We ran r2SCAN+rVV10 on RbBiSeS in No. 160 and found that its shortest Bi–S distance is 2.87 Å, its shortest Bi–Se distance is 2.95 Å and its shortest Rb–S distance is 3.29 Å.

When Hg3(AsO4)Br in No. 198 is calculated with r2SCAN with spin–orbit coupling, the SOC-corrected r2SCAN band gap is 2.28 eV.

When PrNiGe2 in No. 63 is calculated with r²SCAN, the praseodymium 5d density of states at the Fermi energy per eV per praseodymium atom is 0.51, the nickel 3d density of states at the Fermi energy per eV per nickel atom is 0.53, the germanium 4s density of states at the Fermi energy per eV per germanium atom is 0.049 and the germanium 4p density of states at the Fermi energy per eV per germanium atom is 0.24.

We ran r²SCAN on BaSrZrO4 in No. 107 and found that its calculated Eg is 3.74 eV.